At the r2SCAN level, BaSr5Zn6 (Cmmm) shows a Drude plasma frequency of 4.00 eV, an rms Fermi velocity ⟨v_F²⟩^(1/2) of 5.37 ×10⁵ m/s, a ρ0λ product of 18.0 ×10⁻¹⁶ Ω m², a minimum plasma frequency of 3.86 eV, a largest principal plasma frequency of 4.08 eV and a ρλ product along the best axis of 17.5 ×10⁻¹⁶ Ω m².